{"formula": "Al2NP", "sg": "R3m", "case": "substitutional O impurity at the N site (O_{N}), 1 of 7 replaced", "xc": "r²SCAN", "calculated ε(lowest unoccupied) − ε(highest occupied) [eV]": 0.000}
{"formula": "TiSnS3Te", "sg": "P3m1", "xc": "PBE+D3(BJ)", "DOS within ~0.4 eV of EF [states/eV per atom]": 0.213}
{"formula": "RbFe2As2", "sg": "I4/mmm", "case": "(101) face, t_film = 7.2 Å", "xc": "SevenNet-0 (machine-learned potential)", "surface energy per unit area [J/m^2]": 0.9}
{"formula": "PbZnSSe", "sg": "P63mc", "case": "(10-10) face, t_film = 10.2 Å", "xc": "HSE06@PBE", "calculated lowest direct band-gap energy E_dir [eV]": 2.027}